First-principles data

At the r2SCAN level, GdAlCO (R-3m) shows an electron density of states mass of 0.82 m_e, an effective density of conduction states at 300 K of 1.9e+19 per cm³, a distance to the next conduction band of its spin of 0.00 eV, a distance to the conduction bottom of the other spin of 0.47 eV, a hole mass of 0.53 m_e and a hole density of states mass of 1.0 m_e.

At the HSE06 level, CeEuCr2O6 (Imm2) shows a sizes of the largest moments within atomic spheres (Eu) of 5.97 μB, a sizes of the largest moments within atomic spheres (Cr) of 2.39 μB and a sizes of the largest moments within atomic spheres (Ce) of 0.89 μB.

According to r2SCAN+rVV10, low-temperature trithallium lead pentabromide has an electrons per atom (filled shells, Tl 6s) of 1.9, a band centre from the valence band top (filled shells, Tl 6s) of -3.39 eV, an electrons per atom (filled shells, Tl 6p) of 0.9, an electrons per atom (filled shells, Pb 6s) of 2.0, a band centre from the valence band top (filled shells, Pb 6s) of -6.60 eV and an electrons per atom (filled shells, Pb 6p) of 1.4.

At the r2SCAN+U level, Mn5SnO8 (I-4m2) shows a formation energy of -1.93 eV/atom.